compound; space group; system; functional; remark; result
cubic GaMo4Te4Se4(111) surface; F-43m, cubic; terminated by Mo over 3 Se, from the bulk band edges; hybrid DFT (HSE06); -; electron affinity 3.01 eV
monoclinic La(CN2)Cl; P21/m, monoclinic; lanthanum vacancy; r2SCAN with HSE06 band edges; -; "unpaired electrons (charge +1) 0.00; unpaired electrons (charge -1) 0.00; unpaired electrons (charge -2) 1; unpaired electrons (charge -3) 0.00"
Ga7AlSb8; F-43m; Mg on Al's site; hybrid DFT (HSE06); -; "transition level above valence band (0/-1) 0.02 eV; transition level below conduction band (0/-1) 0.91 eV"
SrAl2O(BO3)2; R-3c; (01-18) surface, ending in O over Al; DFT (r2SCAN); -; outer atoms move out from slab middle (O) 0.13 Å
monoclinic Mg2ZnS3; Cc, monoclinic; zinc vacancy; r2SCAN with HSE06 band edges; further charges may be stable; "unpaired electrons (charge +2) 0.00; unpaired electrons (charge -1) 1; unpaired electrons (charge -2) 0.00"
trigonal GeSb4Te7; -; tellurium vacancy, site 2d at 1/3 2/3 0.65, in the growth that favours it most; r2SCAN+rVV10 with HSE06 band edges; further charges may be stable; formation energy with Fermi level at valence band top (charge 0) 1.33 eV
trigonal GdAl2Si2(10-10) surface; P-3m1, trigonal; terminated by half a plane of Gd over AlSi; DFT (r2SCAN); -; surface energy 1.25 J/m2
monoclinic KSnPS4; P21/c, monoclinic; indium dopant on a tin site; hybrid DFT (HSE06); -; "transition level above valence band (+1/-1) 1.29 eV; transition level below conduction band (+1/-1) 1.27 eV"
tetragonal Zr5Te4(310) surface; I4/m, tetragonal; terminated by Te (out of ZrTe) over Zr, Te, Zr (out of ZrTe) and Zr; DFT (r2SCAN); -; tensile surface stress averaged over directions -0.2 N/m
CaAl4S7; Pmn21; interstitial Al; r2SCAN with HSE06 band edges; further charges may be stable; "zero phonon line (electron capture at charge +2) 2.26 eV; relaxation energy (electron capture at charge +2) 0.50 eV; emission peak if radiative (electron capture at charge +2) 1.76 eV; emission width at 300 K (electron capture at charge +2) 0.45 eV"
GaN; -; lithium dopant on a gallium site; r2SCAN with HSE06 band edges; further charges may be stable; "transition level above valence band (-1/-2) 1.32 eV; transition level below conduction band (-1/-2) 1.88 eV"
monoclinic double perovskite Sr2InNbO6; -; magnesium dopant on an indium site; r2SCAN with HSE06 band edges; further charges may be stable; "zero phonon line (electron capture at charge 0) 4.36 eV; relaxation energy (electron capture at charge 0) 1.24 eV; mean phonon energy (electron capture at charge 0) 51 meV; lower bound on the Huang Rhys factor (electron capture at charge 0) 24.5; classical barrier to nonradiative capture (electron capture at charge 0) 1.95 eV; emission peak if radiative (electron capture at charge 0) 3.12 eV"
rutile TiO2; P42/mnm, tetragonal; gallium–magnesium complex (Ga_Ti–Mg_Ti); hybrid DFT (HSE06); sensitive to the host's soft mode; net spin moment (charge -3) 0 μB
orthorhombic Cd3TeS2; Fdd2, orthorhombic; fluorine dopant on a sulfur site, site 8a at 0 0 0.64, in the growth that favours it most; r2SCAN+rVV10 with HSE06 band edges; -; formation energy with Fermi level in mid gap 0.59 eV
tetragonal AgIn5Se8; P-42m, tetragonal; interstitial indium; r2SCAN+rVV10 with HSE06 band edges; further charges may be stable; "transition level above valence band (+3/+2) 1.04 eV; transition level below conduction band (+3/+2) 0.14 eV; transition level above valence band (+2/+1) 1.12 eV; transition level below conduction band (+2/+1) 0.06 eV; transition level above valence band (+1/0) 1.17 eV; transition level below conduction band (+1/0) 0.02 eV"
rhombohedral Al2(CN2)3; R-3c, rhombohedral; sulfur dopant on a nitrogen site, in equilibrium with the phases into which the crystal would decompose; r2SCAN with HSE06 band edges; -; formation energy with Fermi level in mid gap 2.19 eV
monoclinic Sr4Ga(CN2)N3(010) surface; P21/c, monoclinic; terminated by half a plane of Sr over Sr; DFT (r2SCAN); -; "empty surface states below conduction bottom 1.07 eV; tensile surface stress averaged over directions -0.1 N/m"
monoclinic AgAuI2Cl2; C2/c, monoclinic; -; hybrid DFT (HSE06); -; calculated layer band gap 1.73 eV
BaSi4O9; P-6c2; Cl on O's site, site 12l at 0.11 0.44 0.11; r2SCAN with HSE06 band edges; -; "transition level above valence band (+1/-1) 4.43 eV; transition level below conduction band (+1/-1) 1.75 eV"
orthorhombic BaVN2(010) surface; Cmce, orthorhombic; terminated by Ba over N, from the bulk band edges; DFT (r2SCAN); -; electron affinity 1.69 eV
HfSiO4; I41/amd; Ti on Hf's site next to a vacancy of Hf; hybrid DFT (HSE06); -; "binding energy (positive if they attract) (Ti_Hf(0) + v_Hf(0) → Ti_Hf–v_Hf(0)) 0.69 eV; binding energy (positive if they attract) (Ti_Hf(0) + v_Hf(-2) → Ti_Hf–v_Hf(-2)) 0.62 eV"
trigonal LaCoSeO6(11-22) surface; P312, trigonal; terminated by O over 2 O, from the bulk band edges; hybrid DFT (HSE06); -; ionization potential 7.19 eV
tetragonal ZrGeO4(101) surface; I41/a, tetragonal; terminated by O over Ge, O and O, from the bulk band edges; DFT (r2SCAN); -; electron affinity 3.62 eV
RhSbSe; P213; As on Se's site, in the growth that favours it most; r2SCAN with HSE06 band edges; -; formation energy with Fermi level in mid gap 0.49 eV